First-principles data

Task: estimate the r²SCAN result for CaZr<sub>4</sub>S<sub>8</sub> (C2/m, #12) (remark: metallic, and in good metals electrons carry most of the heat).
Answer: bulk over shear modulus 1.73, longitudinal sound speed 4.80 km/s, transverse sound speed 2.74 km/s, mean sound speed 3.05 km/s, Debye temperature 313 K and minimum lattice thermal conductivity 0.68 W/(m K)

As measured, ZrO2 (phase not stated) has a longitudinal speed of sound of 7020 m/s (ceramic, sample density 5.70 g/cm3) and a transverse speed of sound of 3660 m/s (ceramic, sample density 5.70 g/cm3).
Task: estimate the r²SCAN result for ZrO2 (Pbca).
Answer: bulk over shear modulus 2.59, longitudinal sound speed 7.33 km/s, transverse sound speed 3.70 km/s, mean sound speed 4.15 km/s, Debye temperature 521 K and minimum lattice thermal conductivity 1.5 W/(m K)

Q: What does r²SCAN give for ZrTaCu<sub>2</sub>Ge<sub>4</sub> (P4mm, #99) (remark: metallic, and in good metals electrons carry most of the heat)?
A: The bulk over shear modulus is 1.62, the longitudinal sound speed is 5.35 km/s, the transverse sound speed is 3.11 km/s, the mean sound speed is 3.45 km/s, the Debye temperature is 410 K and the minimum lattice thermal conductivity is 1.0 W/(m K).

Task: estimate the r²SCAN result for IrPt2Ge4 (C2/m) (remark: metallic, and in good metals electrons carry most of the heat).
Answer: bulk over shear modulus 2.06, longitudinal sound speed 4.48 km/s, transverse sound speed 2.43 km/s, mean sound speed 2.72 km/s, Debye temperature 315 K and minimum lattice thermal conductivity 0.79 W/(m K)

Q: What does r²SCAN give for SrYIn (Pnma, #62)?
A: The bulk over shear modulus is 1.79, the longitudinal sound speed is 3.64 km/s, the transverse sound speed is 2.06 km/s, the mean sound speed is 2.29 km/s, the Debye temperature is 210 K and the minimum lattice thermal conductivity is 0.41 W/(m K).

Task: estimate the r2SCAN+U result for Mg31NiO32 (Pm-3m).
Answer: bulk over shear modulus 1.25, longitudinal sound speed 9.69 km/s, transverse sound speed 6.03 km/s, mean sound speed 6.64 km/s, Debye temperature 941 K and minimum lattice thermal conductivity 2.7 W/(m K)

Task: estimate the r2SCAN+rVV10 result for C<sub>18</sub>H<sub>20</sub>CoN<sub>4</sub>O<sub>6</sub> (P-1, #2).
Answer: bulk over shear modulus 3.02, longitudinal sound speed 4.46 km/s, transverse sound speed 2.14 km/s, mean sound speed 2.40 km/s, Debye temperature 346 K and minimum lattice thermal conductivity 1.1 W/(m K)

Q: What does r²SCAN give for Sc<sub>3</sub>RhS<sub>6</sub> (R-3, #148)?
A: The bulk over shear modulus is 1.59, the longitudinal sound speed is 6.23 km/s, the transverse sound speed is 3.64 km/s, the mean sound speed is 4.04 km/s, the Debye temperature is 445 K and the minimum lattice thermal conductivity is 1.0 W/(m K).

Q: What does r2SCAN+rVV10 give for La<sub>4</sub>IrAsSe<sub>2</sub> (P2/m, #10) (remark: metallic, and in good metals electrons carry most of the heat)?
A: The bulk over shear modulus is 2.37, the longitudinal sound speed is 3.89 km/s, the transverse sound speed is 2.02 km/s, the mean sound speed is 2.26 km/s, the Debye temperature is 220 K and the minimum lattice thermal conductivity is 0.47 W/(m K).

Task: estimate the r2SCAN+rVV10 result for C<sub>9</sub>H<sub>11</sub>N<sub>3</sub>O<sub>2</sub> (Cc, #9).
Answer: bulk over shear modulus 2.19, longitudinal sound speed 3.70 km/s, transverse sound speed 1.97 km/s, mean sound speed 2.20 km/s, Debye temperature 315 K and minimum lattice thermal conductivity 0.98 W/(m K)

Q: What does r²SCAN give for Cu<sub>2</sub>Ti<sub>3</sub>O<sub>8</sub> (C2/m, #12)?
A: The bulk over shear modulus is 2.07, the longitudinal sound speed is 7.05 km/s, the transverse sound speed is 3.82 km/s, the mean sound speed is 4.27 km/s, the Debye temperature is 574 K and the minimum lattice thermal conductivity is 1.7 W/(m K).

Q: What does r²SCAN give for Pt6CuSn (P4/mmm) (remark: metallic, and in good metals electrons carry most of the heat)?
A: The bulk over shear modulus is 3.90, the longitudinal sound speed is 4.12 km/s, the transverse sound speed is 1.80 km/s, the mean sound speed is 2.04 km/s, the Debye temperature is 244 K and the minimum lattice thermal conductivity is 0.70 W/(m K).

Task: estimate the r²SCAN result for Sc<sub>4</sub>PtGa<sub>12</sub> (Im-3m, #229) (remark: metallic, and in good metals electrons carry most of the heat).
Answer: bulk over shear modulus 1.75, longitudinal sound speed 4.97 km/s, transverse sound speed 2.83 km/s, mean sound speed 3.15 km/s, Debye temperature 364 K and minimum lattice thermal conductivity 0.89 W/(m K)

Q: What does r²SCAN give for BaNdCuO<sub>2</sub>(BO<sub>3</sub>) (P4bm, #100)?
A: The bulk over shear modulus is 1.87, the longitudinal sound speed is 5.67 km/s, the transverse sound speed is 3.17 km/s, the mean sound speed is 3.53 km/s, the Debye temperature is 450 K and the minimum lattice thermal conductivity is 1.2 W/(m K).

Task: estimate the r2SCAN+rVV10 result for BaMg<sub>2</sub>BiSb (P3m1, #156).
Answer: bulk over shear modulus 1.48, longitudinal sound speed 3.77 km/s, transverse sound speed 2.25 km/s, mean sound speed 2.49 km/s, Debye temperature 231 K and minimum lattice thermal conductivity 0.45 W/(m K)

Task: estimate the r²SCAN result for VCoAl (Cmcm, #63) (remark: metallic, and in good metals electrons carry most of the heat).
Answer: bulk over shear modulus 1.52, longitudinal sound speed 7.23 km/s, transverse sound speed 4.28 km/s, mean sound speed 4.74 km/s, Debye temperature 615 K and minimum lattice thermal conductivity 1.7 W/(m K)